DFT results

Compound, Symmetry, Case, Functional, Remark, Result
LuScNi2Sb2, R3m, -, PBEsol, -, volume 19.0 A^3/atom
Ga2AlAs3, #44, "(100) face, 8.1 Å film", MACE-MPA-0 (machine-learned potential), -, specific surface energy 0.59 J m-2
Y3Si2I, #164, -, PBEsol, without LO-TO splitting, highest phonon wavenumber at q = 0 (without LO–TO splitting) 289 cm⁻¹
MgCdZnCuO4, #6, -, r2SCAN, doubtful: it includes the strain energy of another functional's geometry, E_form -1.49 eV/atom